orthorhombic RbNbSe3(011) slab in P2_12_12_1, No. 19
functional: r2SCAN+rVV10
specific surface energy: 0.34 J/m²

trigonal BSb3N in P321, No. 150
functional: r2SCAN
average volume per atom: 23.1 Å3/atom

Fe3Co9Si4 in Cmmm
functional: r2SCAN
bulk modulus B0: 237 GPa

orthorhombic YIrSe3 in Pnma, No. 62
functional: HSE06+D3
average volume per atom: 19.8 Å3/atom

hexagonal Zr3NbBe2B6 in P6/mmm, No. 191
functional: r2SCAN
formation enthalpy: -0.86 eV atom⁻¹

Sc3ZrNb2N6 in Cmcm
functional: PBEsol
rigidity modulus: 188 GPa
Young modulus: 457 GPa

hexagonal YAgO2 in P6_3/mmc, No. 194
functional: r2SCAN
r2SCAN full-QHA average linear CTE at 300 K: 3.7 ppm/K
percentage of the positive CTE contribution offset by negative-Grüneisen modes at 300 K (r2SCAN): 37 %

orthorhombic MgPtOsS4 in Imma, No. 74, temperature: 300
functional: Boltzmann equation in PET-MAD, on a structure that the potential relaxed and DFT didn't
relative weight of the Wigner coherence term in κ_lat at 300 K (BTE with an ML interatomic potential): 1.34 %
four-phonon scattering rate normalized to the total rate for heat-carrying phonons at 300 K (BTE with MLP force constants): 3.5 %
phonon mean free path at which the normalized cumulative κL reaches 0.5 (BTE with an MLFF, T = 300 K): 137.8 nm
MLIP lattice thermal conductivity in the a direction at 300 K from the phonon BTE: 11.26 W m⁻¹ K⁻¹
b-axis lattice thermal conductivity at 300 K (machine-learned interatomic potential, phonon BTE): 11.40 W m⁻¹ K⁻¹
κL,c(300 K) from MLIP + phonon BTE: 11.82 W m⁻¹ K⁻¹

VF2 in Pbcn
functional: HSE06
net magnetization: 0.00 μB/atom

YGa2 in P6/mmm
functional: phonons alone in r2SCAN, at 300 K
electron MFP at 300 K from r²SCAN: 6.1 nm

Heusler LiNi2Sn(311) slab, no spin
functional: r2SCAN
work function φ: 4.13 eV

Zn5(CN2)4(OH)F in Imm2
functional: r2SCAN+rVV10
formation enthalpy: -0.47 eV atom⁻¹

orthorhombic TiTe5 in Cmcm, No. 63
functional: vdW-DF-cx
net magnetization: 0.00 μB/atom

cubic Nb3Ag(210) slab in Pm-3n, No. 223
functional: r2SCAN+rVV10
work function φ: 4.20 eV

alpha-PbO2-type TiO2
functional: HSE06, on the structure from r2SCANh, of the electrons alone, at long wavelengths
n_HSE06: 2.431
optical birefringence from the HSE06 hybrid functional: 0.199
expt.: TiO2 (anatase, I41/amd): refractive index = 2.55 (visible); TiO2 (phase not stated): size of the birefringence = 0.287 (single crystal)

monoclinic Ga16W2O24Se3S in Cm, No. 8
functional: HSE06+D3
theoretical Eg (direct): 2.17 eV
ρ: 6.67 g/cm3
ΔE vs. competing phases: 38 meV/atom

tetragonal GaZr2NbO8 in I-42m, No. 121
functional: r2SCAN, harmonic
lowest optical phonon frequency ω_opt(Γ) in r2SCAN (< 0 if imaginary): 112 cm⁻¹
highest zone-centre mode frequency from r²SCAN, neglecting LO–TO splitting: 737 cm⁻¹
ω_min at cell-doubling q-points (r2SCAN, negative if imaginary): 32 cm⁻¹
softest unstable phonon frequency calculated with the r2SCAN functional (negative, or 0 if there is none): 0 cm⁻¹
maximum phonon frequency (r2SCAN): 768 cm⁻¹
mode-averaged phonon frequency ω_avg from the r2SCAN meta-GGA: 382 cm⁻¹

ZnAl2O4 spinel
functional: r2SCAN
rigidity modulus: 110 GPa
Young modulus: 281 GPa
expt.: shear modulus = 95.1 GPa (gahnite, Voigt-Reuss-Hill average, Brillouin scattering), Young's modulus = 242 GPa (spinel, ceramic, fully dense)

rhombohedral Ti6Ge2N9 in R-3m, No. 166
functional: r2SCAN
crystal binding energy relative to isolated atoms: 6.05 eV atom⁻¹
N(EF): 0.268 per eV per atom

monoclinic Na3Li2Cu3Ti4O12 in C2/m, No. 12
functional: r2SCAN+U
theoretical Eg: 2.15 eV

tetragonal ErScZr2Ru4(101) slab in P4mm, No. 99
functional: r2SCAN
specific surface energy: 2.35 J/m²

monoclinic ordered Ca3Al2Sb3.5As0.5 in Pm, No. 6
functional: r2SCAN with the gap of HSE06, with independent particles
imaginary refractive index k of the film at 365 nm: 2.40
365 nm refractive index (RI) of the film: 4.07

monoclinic Cs2Rb8Cr11Te16 in Cm, No. 8
functional: r2SCAN
average volume per atom: 36.5 Å3/atom

rhombohedral YBO3 in R-3c, No. 167, temperature: 300, grain: 20
functional: Boltzmann equation in PET-MAD, on a structure that the potential relaxed and DFT didn't
relative weight of the Wigner coherence term in κ_lat at 300 K (BTE with an ML interatomic potential): 5.47 %
four-phonon scattering rate normalized to the total rate for heat-carrying phonons at 300 K (BTE with MLP force constants): 7.2 %
phonon mean free path at which the normalized cumulative κL reaches 0.5 (BTE with an MLFF, T = 300 K): 14.5 nm
MLIP lattice thermal conductivity in the a direction at 300 K from the phonon BTE: 6.70 W m⁻¹ K⁻¹
b-axis lattice thermal conductivity at 300 K (machine-learned interatomic potential, phonon BTE): 6.70 W m⁻¹ K⁻¹
κL,c(300 K) from MLIP + phonon BTE: 7.25 W m⁻¹ K⁻¹

tetragonal ordered In0.8Ga0.2P in I-4, No. 82, bands: hse06, direction: fastest, kelvin: 300, field: 100, length: 50, height: 1.2
functional: ensemble Monte Carlo (on r2SCAN's valleys corrected by HSE06, with an input set by hand)
remark: with an input chosen by hand
average electron transit velocity for the first 50 nm traveled in a 100 kV/cm field: 4.74 10⁷ cm/s
longitudinal electron mobility (∥ E, Monte Carlo): 4300 cm²/Vs

rhombohedral KNbTe2 in R3m, No. 160
functional: DD-RSH-CAM with spin-orbit coupling
theoretical Eg: 0.95 eV

orthorhombic NaB3Se5 in Pna2_1, No. 33
functional: DD-r2SCANH with spin-orbit coupling
excess of the smallest direct bandgap over the fundamental bandgap at the DD-r2SCANH level: 0.07 eV

orthorhombic AgUS3 in Pnma, No. 62
functional: r2SCAN
formation enthalpy: -1.07 eV atom⁻¹

β-MgMoO4
functional: r2SCAN
ρ: 3.81 g/cm3
ΔE vs. competing phases: -46 meV/atom
crystal binding energy relative to isolated atoms: 5.61 eV atom⁻¹

cubic Ag3Sn in Fm-3m, No. 225
functional: r2SCAN
net magnetization: 0.00 μB/atom

orthorhombic SnBrF in P2_12_12_1, No. 19
functional: r2SCAN
bulk modulus B0: 12 GPa

tetragonal Sc2Al5Si(112) slab in P4/mmm, No. 123
functional: PBEsol
work function φ: 4.31 eV